Simulation summary

| Compound | Space group | Method | Bulk modulus [GPa] |
|---|---|---|---|
| HfAg2In | P2/m | PBEsol | 96 |
| LaPt2Zn2 | No. 123 | MACE-MPA-0 (machine-learned potential) | 96 |
| Nb5TaIr2 | No. 115 | SevenNet-l3i5 (machine-learned potential) | 230 |
| Li4BaN2 | No. 141 | PBEsol | 53 |